Simulation summary

V7PbAl4C4 (Cm), close pair by r2SCAN meta-GGA (remark: doubtful: it includes the strain energy of another functional's geometry) -> defect–defect interaction energy (negative if attractive) -2.926 eV
tetragonal Ca4LaSe5(001) (I4/mmm, #139), d_slab = 14.8 Å by HISS -> work function Φ 2.35 eV